HSE predicts that TiSe (P4/mmm) has a calculated VBM–CBM gap of 0.00 eV.

PET-OMAD-S (machine-learned potential) gives tetragonal CaRu2Al3 (P4/mmm, #123) a C44 of 74.77 GPa, a Poisson's ratio (Voigt–Reuss–Hill average) of 0.227, an aggregate compressional wave velocity V_P of 6.032 km s⁻¹, a S-wave velocity of the polycrystalline material of 3.584 km s⁻¹ and a θ_D from elastic constants of 467.9 K.